When the (100) surface plane of Sr<sub>4</sub>SbTe<sub>2</sub>Cl in No. 139 (6.5 Å thick) is calculated with r²SCAN, the electron affinity (EA) is 2.2 eV.
When the (11-20) surface plane of BiMgO<sub>3</sub> in No. 148 (11.1 Å thick) is calculated with r²SCAN, the electron affinity (EA) is 4.7 eV.